When HCO adsorbed on the Mo(321) surface precovered with 10.8 × 10^14 F atoms/cm² (1.11 nm² cell) is calculated with r²SCAN+rVV10//rev-vdW-DF2 (remark: the same calculation in rev-vdW-DF2 missed its lab check on clean surfaces; the layer rearranges into a higher form than its reference, and a lower one may exist), the formation energy (against CH4(g), H2O(g) and H2(g)) is 1.48 eV and the change in adsorption energy from the clean surface (positive if weaker) is 1.27 eV.